Computed values

Crystal  System  Functional  Remark  Result
amorphous In-Ga-Zn oxide (In:Ga:Zn = 4:1:1)  In atom (neighbours O at 2.03, 2.09, 2.10, 2.20 and 2.27 Å; nearest metal Zn at 3.08 Å; 2.49 Å from the defect) at interstitial H (charge +1; as a hydroxyl; nearest metals In at 2.5 Å, In at 2.5 Å, In at 2.8 Å, In at 3.0 Å and In at 3.3 Å)  r2SCAN  such values missed their lab check, which had only other elements; a learned potential made the glass  ¹¹⁵In C_Q -206 MHz; quadrupolar asymmetry 0.57
amorphous In-Ga oxide (In:Ga = 2:1)  In atom (bonded to 5 O at 2.00 to 2.18 Å) (the lower in coupling of 2 such), defect-free, quenched sample 8  HSE06 on r2SCAN geometries  such values missed their lab check, which had only other elements; a learned potential made the glass  ¹¹⁵In C_Q 147 MHz
a-InGaO (In:Ga = 1:5)  In atom (neighbours O at 2.06, 2.08, 2.15, 2.18 and 2.23 Å; nearest metal Ga at 3.06 Å; 2.29 Å from the defect) at an O vacancy (charge +2; the missing O was bonded to 1 In and 2 Ga; nearest metals Ga at 2.1 Å, In at 2.3 Å, Ga at 3.1 Å, Ga at 3.5 Å and In at 3.6 Å)  LAK on r2SCAN geometries  such values missed their lab check, which had only other elements; a learned potential made the glass  ¹¹⁵In C_Q 187 MHz; quadrupolar asymmetry 0.68
amorphous In-Ga-Zn oxide (In:Ga:Zn = 3:2:1)  In atom (bonded to 5 O; 2.78 Å from the defect) at interstitial H (charge -1; as H on metal; nearest metals Ga at 1.6 Å, In at 2.3 Å, Zn at 2.7 Å, In at 2.8 Å and In at 3.3 Å)  HSE06 on r2SCAN geometries  such values missed their lab check, which had only other elements; a learned potential made the glass; usually not the lowest form at this charge  ¹¹⁵In C_Q 197 MHz
amorphous In-Ga oxide (In:Ga = 1:1)  In atom (bonded to 7 O; 3.31 Å from the defect) at an O vacancy (charge +2; the missing O was bonded to 2 In and 1 Ga; nearest metals In at 1.9 Å, In at 2.3 Å, Ga at 2.6 Å, Ga at 3.1 Å and In at 3.2 Å)  HSE06 on r2SCAN geometries  such values missed their lab check, which had only other elements; a learned potential made the glass  ¹¹⁵In C_Q -106 MHz
amorphous In-Ga-Zn-O (In:Ga:Zn = 5:1:3)  In atom (with a share of the trapped electrons; neighbours O at 2.10, 2.24, 2.25 and 2.33 Å; nearest metal Zn at 2.58 Å; 2.61 Å from the defect) at interstitial H (charge -1; as a hydroxyl; nearest metals In at 2.5 Å, In at 2.6 Å, In at 2.6 Å, Ga at 2.7 Å and Zn at 3.0 Å)  r2SCAN  such values missed their lab check, which had only other elements; a learned potential made the glass; it may ionize in a larger cell; metals trap two of the electrons, and in HSE06 such forms are almost never as stable as charge +1  ¹¹⁵In C_Q 217 MHz; quadrupolar asymmetry 0.67
amorphous In-Ga-Zn-O (In:Ga:Zn = 10:1:1)  In atom (bonded to 6 O; 3.67 Å from the defect) at interstitial H (charge -1; as a hydroxyl; nearest metals In at 2.6 Å, In at 2.6 Å, In at 2.8 Å, In at 2.9 Å and Zn at 2.9 Å)  HSE06 on r2SCAN geometries  such values missed their lab check, which had only other elements; a learned potential made the glass; metals trap two of the electrons, and in HSE06 such forms are almost never as stable as charge +1; includes a lasting rearrangement of the glass; the sign means little, as η is near 1  ¹¹⁵In C_Q -122 MHz
amorphous-phase In2O3  In atom (bonded to 5 O at 2.04 to 2.19 Å), defect-free, quenched sample 7  r2SCAN  such values missed their lab check, which had only other elements; a learned potential made the glass  ¹¹⁵In C_Q 176 MHz; quadrupolar asymmetry 0.86
amorphous In-Ga-Zn-O (In:Ga:Zn = 2:1:2)  In atom (bonded to 6 O; 3.95 Å from the defect) at an O vacancy holding one H (charge +1; as H on metal; the missing O was bonded to 1 In and 3 Zn; nearest metals Zn at 1.9 Å, Zn at 2.3 Å, Zn at 2.5 Å, In at 2.8 Å and Zn at 3.8 Å)  LAK on r2SCAN geometries  such values missed their lab check, which had only other elements; a learned potential made the glass  ¹¹⁵In C_Q 127 MHz
a-InGaO (In:Ga = 3:1)  In atom (bonded to 6 O at 2.08 to 2.35 Å), defect-free, quenched sample 5  HSE06 on r2SCAN geometries  such values missed their lab check, which had only other elements; a learned potential made the glass  ¹¹⁵In C_Q -178 MHz
amorphous In-Ga-Zn oxide (In:Ga:Zn = 2:3:1)  In atom (bonded to 5 O; to 6 O without the defect; 2.83 Å from the defect) at an O vacancy with one H 3.4 Å away (charge -1; as H on metal; the missing O was bonded to 2 In, 1 Ga and 1 Zn; the metals nearest to the vacant site are In at 1.5 Å, In at 1.8 Å, In at 2.6 Å, In at 2.8 Å and Ga at 3.4 Å)  HSE06 on r2SCAN geometries  such values missed their lab check, which had only other elements; a learned potential made the glass; metals trap two of the electrons, and in HSE06 such forms are almost never as stable as charge +1  ¹¹⁵In C_Q -233 MHz
a-InGaZnO4 at a low density of 5.53 g/cm³  In atom (bonded to 5 O; 3.28 Å from the defect) at an O vacancy holding two H (charge 0; as two H on metals; the missing O was bonded to 3 In and 1 Ga; nearest metals Ga at 1.9 Å, In at 2.3 Å, In at 2.4 Å, In at 2.8 Å and Zn at 3.3 Å)  LAK on r2SCAN geometries  such values missed their lab check, which had only other elements; a learned potential made the glass; includes a lasting rearrangement of the glass  ¹¹⁵In C_Q 167 MHz
a-InGaO (In:Ga = 1:2)  In atom (bonded to 6 O at 2.06 to 2.43 Å), defect-free, quenched sample 4  r2SCAN  such values missed their lab check, which had only other elements; a learned potential made the glass  ¹¹⁵In C_Q 315 MHz; quadrupolar asymmetry 0.39
amorphous In-Ga-Zn oxide (In:Ga:Zn = 3:1:1)  In atom (bonded to 5 O; to 6 O without the defect; 2.48 Å from the defect) at an O vacancy with one H 2.9 Å away (charge -1; as H on metal; the missing O was bonded to 2 In, 1 Ga and 1 Zn; the metals nearest to the vacant site are In at 1.4 Å, Ga at 1.7 Å, In at 2.5 Å, Zn at 2.5 Å and In at 3.6 Å)  LAK on r2SCAN geometries  such values missed their lab check, which had only other elements; a learned potential made the glass; metals trap two of the electrons, and in HSE06 such forms are almost never as stable as charge +1  ¹¹⁵In C_Q -107 MHz
amorphous In-Zn oxide (In:Zn = 5:1)  In atom (bonded to 5 O and 1 H; to 5 O without the defect; 2.33 Å from the defect) at interstitial H (charge -1; as H on metal; nearest metals In at 1.9 Å, In at 1.9 Å, In at 2.3 Å, In at 3.0 Å and Zn at 3.6 Å)  LAK on r2SCAN geometries  such values missed their lab check, which had only other elements; a learned potential made the glass; usually not the lowest form at this charge  ¹¹⁵In C_Q -313 MHz
amorphous In-Zn oxide (In:Zn = 2:1)  In atom (bonded to 6 O; 2.71 Å from the defect) at two interstitial H from a split H2 (charge 0; as one H on metal and a hydroxyl; the metals nearest to either H are Zn at 1.6 Å, Zn at 2.4 Å, In at 2.5 Å, Zn at 2.6 Å and In at 2.7 Å)  LAK on r2SCAN geometries  such values missed their lab check, which had only other elements; a learned potential made the glass  ¹¹⁵In C_Q -203 MHz
a-InZnO (In:Zn = 1:2)  In atom (bonded to 6 O; to 5 O without the defect; 2.66 Å from the defect) at interstitial H (charge +1; as a hydroxyl; nearest metals Zn at 2.3 Å, Zn at 2.5 Å, In at 2.7 Å, In at 2.7 Å and In at 2.7 Å)  HSE06 on r2SCAN geometries  such values missed their lab check, which had only other elements; a learned potential made the glass  ¹¹⁵In C_Q 298 MHz
amorphous In-Ga-Zn-O (In:Ga:Zn = 5:1:6)  In atom (bonded to 5 O; to 4 O without the defect; 2.86 Å from the defect) at an O vacancy holding two H (charge 0; as one H on metal and a hydroxyl; the missing O was bonded to 2 In and 1 Ga; nearest metals Ga at 1.9 Å, In at 2.3 Å, In at 2.5 Å, Zn at 3.2 Å and Zn at 3.8 Å)  HSE06 on r2SCAN geometries  such values missed their lab check, which had only other elements; a learned potential made the glass; it may ionize in a larger cell  ¹¹⁵In C_Q 164 MHz
a-InZnO (In:Zn = 1:1)  In atom (bonded to 6 O; 2.59 Å from the defect) at interstitial H (charge +1; as a hydroxyl; nearest metals In at 2.6 Å, In at 2.6 Å, In at 2.8 Å, Zn at 2.9 Å and Zn at 3.1 Å)  LAK on r2SCAN geometries  such values missed their lab check, which had only other elements; a learned potential made the glass  ¹¹⁵In C_Q 129 MHz
amorphous In-Ga-Zn-O (In:Ga:Zn = 1:1:2)  In atom (bonded to 4 O and 1 H; to 5 O without the defect; 2.21 Å from the defect) at an O vacancy holding two H (charge +2; as one H on metal and a hydroxyl; the missing O was bonded to 1 In, 1 Ga and 2 Zn; nearest metals Zn at 2.0 Å, Zn at 2.0 Å, In at 2.2 Å, Ga at 2.4 Å and Zn at 3.4 Å)  r2SCAN  such values missed their lab check, which had only other elements; a learned potential made the glass  ¹¹⁵In C_Q 233 MHz; quadrupolar asymmetry 0.18
amorphous In-Ga-Zn-O (In:Ga:Zn = 1:1:4)  In atom (bonded to 5 O; 3.76 Å from the defect) at an O vacancy with one H 3.4 Å away (charge -1; as H on metal; the missing O was bonded to 1 Ga and 2 Zn; the metals nearest to the vacant site are Zn at 1.6 Å, Zn at 1.7 Å, Zn at 2.1 Å, Zn at 2.2 Å and Zn at 3.3 Å)  LAK on r2SCAN geometries  such values missed their lab check, which had only other elements; a learned potential made the glass; it may ionize in a larger cell; metals trap two of the electrons, and in HSE06 such forms are almost never as stable as charge +1; includes a lasting rearrangement of the glass; the sign means little, as η is near 1  ¹¹⁵In C_Q -115 MHz
amorphous In-Ga-Zn-O (In:Ga:Zn = 1:4:1)  In atom (bonded to 6 O; 3.40 Å from the defect) at interstitial H (charge +1; as a hydroxyl; nearest metals Ga at 2.4 Å, Zn at 2.5 Å, Ga at 3.1 Å, Ga at 3.2 Å and Ga at 3.3 Å)  r2SCAN  such values missed their lab check, which had only other elements; a learned potential made the glass; includes a lasting rearrangement of the glass  ¹¹⁵In C_Q -202 MHz; quadrupolar asymmetry 0.51
amorphous In-Ga-Zn-O (In:Ga:Zn = 2:1:1)  In atom (bonded to 6 O at 2.10 to 2.48 Å), defect-free, quenched sample 8  r2SCAN  such values missed their lab check, which had only other elements; a learned potential made the glass  ¹¹⁵In C_Q 108 MHz; quadrupolar asymmetry 0.38
amorphous In-Ga-Zn-O (In:Ga:Zn = 2:1:3)  In atom (bonded to 5 O; to 6 O without the defect; 2.18 Å from the defect) at an O vacancy (charge 0; the missing O was bonded to 3 In and 1 Zn; nearest metals In at 2.2 Å, In at 2.3 Å, Zn at 2.4 Å, Zn at 3.2 Å and Zn at 3.2 Å)  r2SCAN  such values missed their lab check, which had only other elements; a learned potential made the glass; it may ionize in a larger cell; includes a lasting rearrangement of the glass  ¹¹⁵In C_Q 185 MHz; quadrupolar asymmetry 0.84